First-principles data

| Crystal | Symmetry | Case | Method | Result |
|---|---|---|---|---|
| Se8S | C2, no. 5 | wavelength: 580, thickness: 500, diameter: 5, bias: 0, gap: HSE06, bands: semilocal | HSE06, with r2SCAN's spin-orbit correction | calculated absorber energy bandgap (Eg) in the photodiode 1.67 eV |
| Zr8Re | R-3, no. 148 | - | r2SCAN | formation energy per atom -0.07 eV atom⁻¹ |
| ScCu3Al2 | P63/mmc, no. 194 | - | r2SCAN | second-highest principal plasma energy divided by the highest 1; solar-weighted absorptance of a planar surface 37 %; T_vis (daylight, 10 nm thick film) 23 %; plasmonic FOM (−Re ε/Im ε) at 633 nm 0.20; reflectance R at λ = 633 nm 58 %; ΔR between polarizations at 633 nm 11 points |
| Ti2Ge | P-62m, no. 189 | spin-orbit: if heavy | r2SCAN | lowest principal value of ρe-ph at 300 K from r2SCAN with any correction for spin-orbit interaction 16.21 uOhm cm; r2SCAN electrical resistivity anisotropy ratio (max/min, including any SOC correction) 5.67; phonon contribution to the resistivity at 77 K from Ziman's formula with the r2SCAN functional and any spin-orbit coupling (SOC) correction 3.72 uOhm cm; relative increase in electron-phonon resistivity with temperature at 300 K in r²SCAN (spin-orbit correction included, if any) 0.391 % per K; Drude relaxation time at 300 K (r2SCAN, with any spin-orbit correction) 19.3 fs; ħω_p (r2SCAN, incl. any SOC correction) 2.66 eV |
| Rb2PbCdBr4Cl2 | P21/c, no. 14 | - | r2SCAN+rVV10 | K0 26 GPa |
| Lu2Ni2O7 | Fd-3m, no. 227 | temperature: 300 | Boltzmann equation in r2SCAN+U | average κ_lat (r2SCAN+U, 300 K) 8.36 W m⁻¹ K⁻¹; smallest principal value of the lattice thermal conductivity tensor at 300 K from the Boltzmann transport equation with r²SCAN+U 8.36 W m⁻¹ K⁻¹; ratio of κph along the most conductive direction to that along the least conductive (300 K, Boltzmann equation, r²SCAN+U) 1.00; mean relative phonon linewidth at 300 K (r2SCAN+U) 1.5 %; κC/(κP + κC) at T = 300 K (r2SCAN+U phonon BTE) 6.22 % |
| Mg3Nb2O8 | C2/m, no. 12 | - | r2SCAN | lattice thermal conductivity κa at 300 K from r2SCAN BTE calculations 11.31 W m⁻¹ K⁻¹; lattice thermal conductivity along the b axis at 300 K (BTE, r2SCAN) 10.85 W m⁻¹ K⁻¹; c-axis lattice thermal conductivity at 300 K from the Boltzmann transport equation with r2SCAN 10.52 W m⁻¹ K⁻¹; phonon mean-free-path at a normalised accumulated thermal conductivity of 0.5 at 300 K (Peierls–Boltzmann equation, r²SCAN) 54.4 nm; isotope-pure κph at T = 300 K, averaged over directions (BTE, r2SCAN) 10.73 W m⁻¹ K⁻¹; relative weight of four-phonon processes in the scattering of heat-conducting phonons at 300 K (r2SCAN Boltzmann transport) 2.9 % |
| TlAlO2 | Ima2, no. 46 | - | HSE06 | calculated min. direct gap 3.70 eV; calculated electronic band gap Eg with SOC included 3.37 eV |
| Na3Nb3MoTe8 | P63/mmc, no. 194 | - | an independent-particle absorption spectrum (r2SCAN+rVV10, shifted to HSE06's gap) | calculated absorption onset offset E_onset − Eg 0.16 eV; birefringence value (Δn) at λ = 589 nm 0.438; refractive index n (λ = 589 nm) 3.57 |
| OF2 | Aea2, no. 41 | - | HSE06 | calculated energy band gap 5.64 eV |
| Sc8Hf3TaN12(10-11) slab | P63/mmc, no. 194 | - | r2SCAN | E_surf 3.32 J/m2 |
| LiLuTiO4 | Pnma, no. 62 | - | r2SCAN | shear modulus G 66 GPa; tensile modulus 168 GPa |
| Mn2BeB(100) slab | Amm2, no. 38 | - | r2SCAN | E_surf 2.62 J/m2 |
| K2HgZn2SnTe6(112) slab | C2/c, no. 15 | - | r2SCAN+rVV10 | E_surf 0.32 J/m2 |
| FeBe3AlB | R3m | - | r2SCAN | cell volume per atom 8.1 Å³/atom |
| Li4Pd3As | I4/mmm, no. 139 | - | r2SCAN | cell volume per atom 13.8 Å³/atom |